tetragonal copper indium germanide Cu9In2Ge (space group No. 139), I4/mmm order with 67% unlike pairs by SG4 (remark: doubtful) -> electronic DOS in a window of about ±0.4 eV centered on the Fermi energy 0.283 states/eV per atom
tetragonal Sr-Ca-Co-Sn compound SrCaCo8Sn4 (space group No. 97) by TPSS (remark: doubtful: it includes the strain energy of another functional's geometry) -> heat of formation -0.07 eV atom⁻¹